Computed values

With PBEsol, we obtain for strontium molybdate (SrMoO4) (Cmcm) a computed band-gap energy of 3.94 eV.

With PBEsol, we obtain for Li2CaMgBr4Cl2 (P1) a mean atomic volume of 24.0 Å³/atom.

Calculations on MgCdPb2P4 (I-4) with TASK yield a computed smallest direct gap of 0.731 eV.

With HSE12, we obtain for copper (Cu) (+1.5% biaxial strain in the (110) plane, other dimensions held) a DOS within ~0.2 eV of EF of 0.212 states/eV per atom and a ⟨vF⟩ of 15.50 10⁵ m/s.